Calculated properties

| Formula | Space group | Case | Functional | Lattice strain Δd/d0 of the (0001) planes [%] |
|---|---|---|---|---|
| HgCdSSe | R3m, no. 160 | (0001) biaxial strain, ε = -3% | PBEsol | 2.807 |